DFT results

Calculations on ZnGaAsBr [P6$_3$/mmc] with r2SCAN+rVV10 yield a density of 4.89 g/cm³, an energy above competing phases of 85 meV/atom and a cohesive energy of 2.83 eV/atom.

With DFT (PBE), we obtain for RaPd2 [Fd-3m] a formation energy of -0.47 eV/atom.

With VASP (PBEsol with hybrid band edges), we obtain for beryllium-doped GaP with a dopant concentration of 10^17 cm⁻³, grown at 900 °C with anion share 0 and a hydrogen partial pressure of 10^0 bar a log10 of the holes per cm³ of 16.98, an acceptor level of 0.0392 eV, a log10 of the compensating charge per cm³ of 13.72 and a supersaturation of -0.919 eV.

Calculations on Ba$_2$La$_2$CuGa$_3$ [Pmm2] with r2SCAN+rVV10 yield a volume of 29.4 Å³/atom.

With PBE bands corrected to HSE06 with PBE electron-phonon scattering, in an energy-diffusion equation, we obtain for a 20 µm, 3.7×10¹⁵ cm⁻³ doped 2H-BAs drift layer a field at which electrons ionise 10⁴ times per cm of 1.00 MV/cm.

With DFT (r2SCAN), we obtain for VCoNi$_2$ [Ama2] a volume of 10.9 Å³/atom.

With DFT (r2SCAN), we obtain for Li$_2$CaO$_2$ [P-3m1] a magnetic moment of 0.00 μB/atom.

Calculations on ordered MgTe$_{0.75}$Se$_{0.25}$ [P-4m2] with the study of doping limits (r2SCAN+rVV10, against HSE06's band edges) yield a n-type doping limit below the conduction-band bottom of -0.37 eV, a p-type doping limit above the valence-band top of 0.32 eV and a lower doping limit of -0.37 eV.

With r2SCAN, against HSE06's band edges, we obtain for H$_{i}$ in Sc$_6$TeO$_{12}$ [R-3] an interstitial hydrogen's donor level below the conduction-band bottom of 1.54 eV, a defect's acceptor level, above the valence-band top of 3.87 eV and a defect's deepest level, from the nearer band edge of 1.54 eV.

Calculations on SmIrSb [Pnma] with DFT (r2SCAN) (remark: 4f moments left out) yield a magnetic moment of 0.00 μB/atom.

Calculations on the (111) facet of ZrZn$_2$Al [Fm-3m] with DFT (PBE) yield a surface energy of 0.50 J/m2.

With r2SCAN+rVV10, we obtain for TaVO$_5$ [C2/c] a magnetic moment of 0.00 μB/atom.